Calculations on Ce2U2B3C5 [Pmm2] with optB86b-vdW yield a N(E) within ~0.4 eV of E_F of 0.922 states/eV per atom. With HSE06, we obtain for the RhIn₂ (1 0 1) surface [I4/mcm, No. 140] (6.4-Å-thick slab) (remark: doubtful: the cells may differ in a second way, such as a distortion that only some of them made, so their differences needn't come from the stated change) a N(E) within ~0.2 eV of E_F of 0.447 states/eV per atom. Calculations on the Rh₃Pt (1 0 0) surface [I4/mmm, No. 139] (5.7-Å-thick slab) with vdW-DF-C09 yield a N(E) within ~0.2 eV of E_F of 1.711 states/eV per atom. With r²SCAN, we obtain for the Ag₂Cu₄Al (11-20) surface [R3m, No. 160] (6.8-Å-thick slab) a calculated E_g of 0.0 eV. Calculations on a neutral vacancy on the Te sublattice in a sheet of ZrSeTe (supercell size: 48 atoms, reference: pure elements) with HSE06 (remark: doubtful: it includes the strain energy of another functional's geometry) yield an energy of formation of 2.5 eV. With r²SCAN, we obtain for a neutral vacancy on the Ca sublattice (next to 3 Al, 6 Ca and 5 Mg) in Ca₃Mg₂Al [Cmmm, No. 65] (supercell size: 36 atoms) a mean outward relaxation of the nearest neighbours around the defect of -0.376 Å and a maximum host-atom displacement of 1.583 Å. With r2SCAN+D3(BJ), we obtain for In3Al2PAs4 [Imm2] an electron effective mass of 0.09 mₑ. Calculations on W2S3Se [Imm2] with DD-PBE0 yield a calculated maximum gap around the Fermi energy of 1.268 eV and a calculated E_LUMO − E_HOMO of 1.268 eV. With PBEsol, we obtain for Se substituting for S in AgCuS [Cmcm] (1 in 8) a substitution energy of 0.3 eV. Calculations on NbW3Co2Ni2Ge4 [Pm] with r²SCAN yield an average volume per atom of 13 Å³/atom. With r²SCAN, we obtain for I substituting for Te in InTe [Fm-3m] (1 in 16) (remark: doubtful) a substitution energy of 0.1 eV. With r²SCAN, we obtain for the V₅Cr (10-10) surface [P6₃/mmc, No. 194] (8.5-Å-thick slab) a surface energy γ of 2.8 J/m^2. Calculations on Ta3WMo [C2/m] with BEEF-vdW yield a N(E) within ~0.2 eV of E_F of 0.779 states/eV per atom. With PBEsol, we obtain for YAuAl [Pnma] a N(E) within ~0.4 eV of E_F of 0.547 states/eV per atom. With HSE06, we obtain for the PdZn₅ (0 1 0) surface [Cmmm, No. 65] (17.3-Å-thick slab) a work function Φ of 4.4 eV. Calculations on a (010) film of CsRbTlBi (thickness t ≈ 9 Å (ordered-cell indices)) with r²SCAN yield a CBM depth below vacuum of 2.2 eV.